PtPdTe2 (No. 47) by MS-PBEl → density of states within about 0.2 eV of the Fermi level 0.135 states/eV per atom
Bi4SnSe7 (No. 164) by HSE06 hybrid DFT → calculated smallest direct gap 0.732 eV
Zn2TiSnO6 (R3), on the lattice of Zn2HfSnO6 by GW (G₀W₀@PBEsol) → calculated smallest direct gap 4.079 eV
FeVY2O2Se4 (No. 12) by HISS (remark: doubtful: the cell isn't fully relaxed) → density of states within about 0.4 eV of the Fermi level 0.035 states/eV per atom, spin polarisation near the Fermi level 59.72 %, largest spin moment on one atom 1.637 μB, energy of mixing from YVOSe2 and YFeOSe2 in the C2/m structure -3.949 meV/atom